DFT results

formation of COOH* and H* from HCOOH* on the Ru(10-15) slab with EtCp preadsorbed at a surface density of 1.8 nm⁻², surface cell area 1.69 nm² by optB88-vdW//rev-vdW-DF2 (remark: the same calculation in rev-vdW-DF2 missed its lab check on clean surfaces' barriers; the clean surface was searched harder than the layer; the saddle is mainly another motion than the bond's breaking; the clean surface's cell may differ in width; the clean surface's value is doubtful) => ΔETS relative to the clean surface (gas-phase reference for both) -0.06 eV
HCOOH* → CHOH* + O* on Mo(321) precovered with 9.0 CO/nm², surface cell area 1.11 nm² by optB88-vdW//rev-vdW-DF2 (remark: the same calculation in rev-vdW-DF2 missed its lab check on clean surfaces' barriers; the layer has a lower arrangement that the search missed; the barrier may be too high, as the path starts above the reactants' lowest state; the layer rearranges into a higher form than its reference, and a lower one may exist; the search may have missed a lower arrangement of the layer) => ΔETS relative to the clean surface (gas-phase reference for both) 0.48 eV